Simulation summary

Fe2Pd3Pt3 (Fmmm, No. 69); GAM (remark: not the ground state); density of states within about 0.4 eV of the Fermi level: 0.994 states/eV per atom; spin polarisation near the Fermi level: -51.38 %; largest spin moment on one atom: 3.448 μB; magnetocrystalline anisotropy (positive for an easy axis): 0.016 meV/atom; magnetocrystalline anisotropy per volume (positive for an easy axis): 0.173 MJ/m³; orbital moment of the most magnetic element: 0.094 μB
Ca3Ir4Si4 (I-42m, No. 121), substitutional Ag impurity at the Ir site (Ag_Ir), on 1 of 12 sublattice sites; DFT-PBEsol; density of states within about 0.4 eV of the Fermi level: 0.328 states/eV per atom
La4Si2Sb (I-42d), Ga substituting for Si, 1 in 8; DFT-r2SCAN; density of states within about 0.4 eV of the Fermi level: 0.684 states/eV per atom
TiMn2O6 (P-31m, No. 162); DFT-r2SCAN (remark: not the ground state); mean electron effective mass: 0.90 electron masses
TaWS2Se2, neutral missing Se atom (v_Se) (next to 1 Ta and 2 W) in a sheet, simulation box of 36 atoms; DFT-r2SCAN; height between the outermost atoms: 3.284 Å; mean outward shift of the defect site's first shell of neighbours: 0.188 Å; largest shift of a host atom: 0.491 Å
Zr7In (Fm-3m), neutral Zr vacancy (next to 2 In and 10 Zr), 32-atom cell; DFT-PBEsol; density of states within about 0.4 eV of the Fermi level: 1.370 states/eV per atom
Zr3NbPd2, (110) film, ≈10-Å-thick layer, film plane {110} in the underlying cubic frame, outermost Pd exchanged for Pt; DFT-HSE06; theoretical band gap: 0.00 eV
IrPt3Sb8 (R-3, No. 148); DFT-PBEsol; shear modulus (Hill average): 51.87 GPa; Young's modulus (Hill average): 136.7 GPa; elastic constant C11: 192.0 GPa; elastic constant C12: 86.66 GPa; elastic constant C13: 98.48 GPa; elastic constant C33: 173.7 GPa
BaCa3Al8 (Cm, No. 8), neutral Ca self-interstitial (Ca_i), pure-element reservoirs, 36-atom supercell; MACE-MPA-0 (machine-learned potential); formation energy: 3.93 eV
Ba2Mg2Ga (P-1), Cd substituting for Ga, 1 in 6; DFT-HSE06; density of states within about 0.4 eV of the Fermi level: 0.580 states/eV per atom
Zr8C5N3 (R-3m, No. 166), substitutional B impurity at the N site (B_N), on 1 of 6 sublattice sites; DFT-PBEsol; substitution energy: 3.00 eV
LaSc2Ni (P4/mmm, No. 123), (110)-oriented surface, 11.4 Å thick layer; DFT-r2SCAN; density of states within about 0.2 eV of the Fermi level: 1.247 states/eV per atom